Computed values

When CoSc2O (R-3m) (-3% uniaxial strain along [0001]) is calculated with HSEsol, the calculated VBM–CBM gap is 0.00 eV.
When PbAs2O6 (P-31m, trigonal) is calculated with rSCAN (remark: doubtful: it includes the strain energy of another functional's geometry), the E_form is -1.46 eV per atom.
We ran hybrid DFT (HSE06) on Na3Mn2BiO6 (C2) and found that its D_calc is 5.432 g/cm^3, its mean distance to the closest neighbouring atom is 2.066 Å, its lattice constant a is 5.820 Å, its b is 9.298 Å, its c-axis length is 5.883 Å and its conventional unit cell angle β is 111.7 degrees.
When SnKRbCl6 (I-4, tetragonal) is calculated with DFT (r2SCAN), the effective mass of electrons is 0.58 m₀.
We ran PET-OMat-S+D3(BJ) (machine-learned potential) on Pt2HfS2Se4 (Cm, monoclinic) and found that its V/N is 20.9 Å^3/atom.
We ran DFT-PBEsol on ordered Co3Al0.5Ga0.5 (P4/mmm, tetragonal) and found that its lattice constant a is 3.618 Å, its c-axis length is 6.686 Å, its D_calc is 8.543 g/cm^3, its mean distance to the closest neighbouring atom is 2.463 Å, its shortest Ga–neighbor distance in the first coordination shell is 2.463 Å and its maximum first-shell Ga–neighbour separation r_max is 2.558 Å.
When PdAu4Ag (F-43m) is calculated with DFT (LDA), the D(E) averaged from about 0.2 eV below to about 0.2 eV above EF is 0.310 states/eV per atom.
We ran MACE-MPA-0 (machine-learned potential) on Ir2FeW (P4/mmm, tetragonal) (remark: without LO-TO splitting) and found that its highest Γ-point phonon frequency is 211 cm-1.
We ran PET-MAD-S 1.6 (machine-learned potential) on AlRhRuTi (F-43m, cubic) (+1.2% (110) biaxial strain) and found that its V/N is 14.1 Å^3/atom.
We ran SevenNet-0 (machine-learned potential) on SnZr2 (P63/mmc, hexagonal) and found that its G_VRH is 18.96 GPa, its Young's modulus (Voigt–Reuss–Hill average) is 53.68 GPa, its stiffness matrix element C11 is 136.0 GPa, its stiffness matrix element C12 is 110.5 GPa, its stiffness matrix element C13 is 71.17 GPa and its stiffness matrix element C33 is 175.3 GPa.
We ran GFN1-xTB (tight binding) on NbWS5 (P21/m) and found that its V/N is 16.5 Å^3/atom.
We ran DFT-PBEsol on Pt3La (Pm-3m, cubic) and found that its bulk modulus B is 172 GPa.